Q: What does PBEsol with a finer k-mesh on r²SCAN+rVV10 geometries give for a polar orthorhombic Hf0.5Zr0.5O2(001) thin film (space group Pca2_1) with silicon-terminated CoSi2(001) top and bottom electrodes shorted together (8 cation planes thick, ordered alloy, fluorite-type CoSi2 strained to fit the film, abrupt single-domain model, polarization counted from cubic fluorite, with 1/2 F added for each outermost cation at its top interface, polarized away from the top interface) (remark: not checked against measurements; the electrode is strained by up to 5.1%; an electrode reconstructed; includes any change in the interface's reconstruction)?
A: The energy change from the stoichiometric interface (relative to F2 at 0 K, uncorrected) is -4.01 eV per F added.